At the r2SCAN level, an O atom (bonded to 4 Ga; 3.47 Å from the defect) at an O vacancy holding two H (charge +2; as one H on metal and a hydroxyl; the missing O was bonded to 3 Ga; nearest metals Ga at 1.8 Å, Ga at 2.4 Å, Ga at 2.8 Å, Ga at 2.9 Å and Ga at 3.1 Å) in amorphous In-Ga-Zn oxide (In:Ga:Zn = 1:4:1) (remark: not checked against measurements; a learned potential made the glass; without the cell's charged background, about 0.2 eV higher per unit of positive charge; with the core hole its sign may differ) shows an initial-state O 1s binding energy relative to the average for oxygen in the defect-free film of -0.21 eV and an initial-state ΔBE(O 1s) vs. the same atom without the defect of 0.14 eV.
According to r2SCAN on HSE06 geometries, N substituting for O adjacent to N substituting for O (NO–NO) in monoclinic hafnium(IV) oxide [P2_1/c, no. 14] (charge +2, spin 1, on the O site with 3 Hf at a mean 2.08 Å and the O site with 3 Hf at a mean 2.08 Å, about C1 symmetry, nucleus: O with 3 Hf at 2.06 to 2.11 Å, 2.66 Å from the atom with the most spin, mean of 2 alike) (remark: in a test radical the isotropic part was over 25% off the all-electron value) has an isotropic part of the ¹⁷O hyperfine tensor of -5.07 MHz and a ¹⁷O dipolar hyperfine coupling T (A∥ = a_iso + 2T) of -2.42 MHz.
According to HSE06 on r2SCAN geometries, an O atom (bonded to 2 In and 1 Ga at 1.83 to 2.17 Å) in amorphous InGaZnO4 (cooled at 270 K/ps) (defect-free, quenched sample 8) (remark: such values missed their lab check; a learned potential made the glass) has a ¹⁷O quadrupolar coupling constant C_Q of 5.40 MHz.
At the RPBE//rev-vdW-DF2 level, the reaction between the adsorbates Ti(N(CH3)2)2Cl2 and AlCl2 that leaves Ti(N(CH3)2)2Cl and AlCl3 bound to the aluminum-terminated (110) face of Al3Ti shows an activation energy Ea (reference: reactants adsorbed separately) of 0.52 eV.
According to r2SCAN+rVV10, Sc-doped m-HfO2 (P21/c), 6.25 cat% Sc, with 1.56% compensating O vacancies (0 GPa, Hf30Sc2O63 quasirandom supercell, single configuration) (remark: not checked against measurements) has an energy relative to the polar o-phase (Pca2_1) of -45.5 meV per formula unit.
At the HSE06 level, BaGaGe [P6_3/mmc, no. 194] (after r2SCAN structural relaxation) shows a (ρ₀λ)_a, constant mean free path of 24.4 ×10⁻¹⁶ Ω m², a c-axis ρ₀λ figure of merit in the constant-mean-free-path approximation of 28.4 ×10⁻¹⁶ Ω m² and a resistivity scaling figure of merit ρλ (constant-λ approximation, from orientation-averaged σ) of 25.6 ×10⁻¹⁶ Ω m².
According to r2SCAN-D4//ωB97X-D3(BJ), the gas-phase dissociative electron attachment e⁻ + AlMe2(iBu) → AlMe2⁻ + iBu (remark: not checked against measurements) has a 0 K thermochemical limit for the reaction of 2.34 eV.
At the HSE06 on r2SCAN geometries level, a Zn atom (bonded to 4 O; 3.87 Å from the defect) (the higher in coupling of 2 such) at an O vacancy holding two H (charge 0; as two H on metals; the missing O was bonded to 1 Ga and 2 Zn; nearest metals Zn at 1.8 Å, Zn at 1.9 Å, Ga at 2.4 Å, Zn at 3.3 Å and Ga at 3.3 Å) in amorphous In-Ga-Zn oxide (In:Ga:Zn = 1:1:4) (remark: such values missed their lab check; a learned potential made the glass) shows a ⁶⁷Zn quadrupolar coupling constant C_Q of 23.0 MHz.
At the r2SCAN on HSE06 geometries level, the N interstitial adjacent to the N interstitial (N_i–N_i) in 4H-carborundum (4H polytype, q = -1, S = 1/2, ~C1) (remark: this charge is never the stable one) shows a combined contribution of all carbon atoms to the net spin magnetisation of 0.39 electrons, a combined contribution of all nitrogen atoms to the net spin magnetisation of 0.43 electrons and a combined contribution of all silicon atoms to the net spin magnetisation of 0.18 electrons.
According to r2SCAN+rVV10, Pt on Mo's site in free-standing monolayer 2H-MoS2 (remark: not checked against measurements) has a ΔEf(q = 0) with μ_Pt from fcc Pt and μ_Mo from bcc Mo of 5.02 eV.
According to r2SCAN+rVV10, tetragonal (P42/nmc) Hf0.5Zr0.5O2 with Ce on 12.5% of the cation sites (clamped to the polar phase's (001) plane at -2% biaxial strain, in its own lowest orientation, one quasi-random Hf14Zr14Ce4O64 cell) (remark: this method missed its lab check) has a mean strain-clamped static permittivity, electronic plus ionic of 51.8, a static εzz at fixed strain (z along both the film normal and the fourfold axis) of 20.6, a lowest principal static κ at fixed strain of 20.6, a median principal value of the static relative permittivity tensor, constant strain of 57.1 and a largest principal static εr at constant strain of 77.8.
According to rev-vdW-DF2//r2SCAN+rVV10, the reaction HCl(g) → HCl(surface, split or whole) on structurally rearranged amorphous SiO2 carrying free OH groups after adsorbing 2.8 HCl molecules per square nanometer (surface unit cell of 1.45 nm²) (remark: not checked against measurements; a rebuilt layer, which a real surface needn't reach; its edge-sharing tetrahedra may be unusually reactive; one patch of a glass that a learned potential made) has an average reaction energy from zero to this coverage of -0.99 eV and a mean reaction energy between 1.4 nm⁻² and this coverage of -0.69 eV.
At the PBEsol level, an ordered alloy with Y on 1 of 2 Al sites in AlN [P63mc] (wurtzite structure, neutral AlYN2 cell of symmetry P3m1, Y fills whole (0001) planes, in tension along [0001], other stresses relaxed) shows a σ_true (tension, ε = 15%) of 23.7 GPa, a σ_true (tension, ε = 17.5%) of 25.5 GPa, a σ_true (tension, ε = 18.9%) of 25.6 GPa, a σ_true (tension, ε = 20%) of 25.4 GPa, a σ_true (tension, ε = 21.2%) of 25.0 GPa and a σ_true (tension, ε = 22.5%) of 24.2 GPa.
At the optB88-vdW//rev-vdW-DF2 level, the reaction 1/2 [RuF5]2(g) + 5/2 HCHO(g) → Ru(s) + 5/2 CO(g) + 5 HF(g) (remark: this method missed its lab check, putting depositions too far uphill) shows an electronic contribution to the reaction energy of -2.13 eV, a ΔrG at 200 °C, pi = 1 bar for every gas of -5.28 eV, a ΔrG at 300 °C, pi = 1 bar for every gas of -5.90 eV and a ΔrG at 400 °C, pi = 1 bar for every gas of -6.53 eV.
At the r2SCAN ΔSCF on r2SCAN+rVV10 geometries level, a surface Al atom (bonded to 4 O, and to N of the adsorbate; 1.7 Å below the adsorbate-free surface's top heavy atom) beside intact adsorbed Al(NMe2)3 on amorphous Al2O3 with 7.2 OH per nm² (coverage 0.90 per nm²) (remark: its lab check passed, but had no case like this; one small patch, and a learned potential made the glass; the surface is metastable, as it has a lower form; at best metastable, as a reacted form is lower; a bond of the surface opens) shows an Al 2p3/2 BE shift from the substrate signal of 0.23 eV, an initial-state Al 2p3/2 chemical shift referenced to the substrate signal of 0.26 eV and a final-state contribution to the Al 2p3/2 core-level shift relative to the substrate peak of -0.03 eV.
At the r2SCAN-D4//ωB97X-D3(BJ) level, the gas-phase dissociative electron attachment e⁻ + nBuSH → nBu⁻ + SH (parent molecule: 1-butanethiol) (remark: not checked against measurements) shows a 0 K thermochemical limit for the reaction of 3.08 eV.
According to transition-state theory on r2SCAN+rVV10, the etch step (*Ge)2(*GeH)GeH + H2(g) → (*Ge)2GeH2 + *GeH2 (H2 breaking the Ge-Ge dimer bond) on Ge(100)-(2×1):H with one H per dimer atom (1.28 nm² supercell) (remark: this method missed its lab check on barriers) has a log10 of the reaction rate per free site in s⁻¹ from the gas phase at 1 Torr and 25 °C of -30.4, a log10 of the reaction rate per free site in s⁻¹ from the gas phase at 1 Torr and 250 °C of -14.9 and a log10 of the reaction rate per free site in s⁻¹ from the gas phase at 1 Torr and 600 °C of -6.5.
At the optB88-vdW//r2SCAN+rVV10 level, the reaction MoCl5 → MoCl4* + Cl* at a full inhibitor layer of pentanenitrile (bound by BuCN → C5H8N* + ½ H2; 2.7 per nm²), less one molecule per cell, on clean W(110) (1.48 nm² surface unit cell) (remark: not checked against measurements; other bonds change too) shows a ΔEr for forming the adsorbed products from the non-interacting reactants of -5.72 eV.
According to PBEsol on HSE06 geometries, B on Si's site next to interstitial Cr in diamond cubic Si [Fd-3m] (charge +1, spin 2, about Cs symmetry, nucleus: Cr with 1 B at 2.23 Å and 9 Si at 2.47 to 2.82 Å, part of the defect and with the most spin) has a spin density integrated over the atom's Voronoi cell of 2.848 electrons.
According to r2SCAN-D4//ωB97X-D3(BJ), gaseous BH2(CF3) (name: (trifluoromethyl)borane) (remark: not checked against measurements) has a vertical EA of 0.88 eV, an electron affinity E(optimized neutral) − E(optimized anion) of 1.21 eV and a first VDE of the corresponding monoanion of 1.43 eV.
According to r2SCAN-D4//ωB97X-D3(BJ), SiCl3⁻ formation through loss of neutral NCO in DEA to gaseous SiCl3(NCO) (remark: not checked against measurements) has a 0 K thermochemical limit for the reaction of 2.14 eV.
At the optB88-vdW//rev-vdW-DF2 level, Al-terminated RuAl(100) with an adlayer of NH3 (1.07 nm² surface supercell) (remark: not checked against measurements; at best metastable in rev-vdW-DF2; the program warned about an electronic state) shows an average E_ads at 8.4 adsorbates/nm², negative for exothermic adsorption of -0.57 eV.
According to scalar-relativistic r2SCAN, an isolated neutral Sr–Ag atom pair (lowest-energy electronic solution found) has a HOMO level at 0.3 Å separation of -4.15 eV, a HOMO level at 0.35 Å separation of -3.01 eV, a HOMO level at 0.4 Å separation of -2.89 eV, a HOMO level at 0.45 Å separation of -3.15 eV, a HOMO level at 0.5 Å separation of -3.72 eV and a HOMO level at 0.6 Å separation of -3.21 eV.
According to scalar-relativistic ωB97M-V, an isolated pair of neutral Ne and Y atoms (lowest electronic state found, relative to the separate atoms) (remark: not checked against measurements) has a pair interaction energy at an interatomic distance of 0.5 Å of 818.5 eV, a pair interaction energy at an interatomic distance of 0.6 Å of 472.5 eV, a pair interaction energy at an interatomic distance of 0.7 Å of 273.7 eV, a pair interaction energy at an interatomic distance of 0.8 Å of 164.2 eV, a pair interaction energy at an interatomic distance of 0.9 Å of 103.6 eV and a pair interaction energy at an interatomic distance of 1 Å of 68.01 eV.